DFT results

Compound, Case, Functional, net atomic charge of Li from Bader analysis [e], Site-projected moment of Li (Hirshfeld scheme) [Bohr magnetons], Total magnetization [Bohr magnetons], r_min(Li–N) [Å]
one Li atom on free-standing intact monolayer h-BN under 6% biaxial tension, where the atom settles on the sheet, r2SCAN+rVV10, 0.20, 0.73, 1, 2.37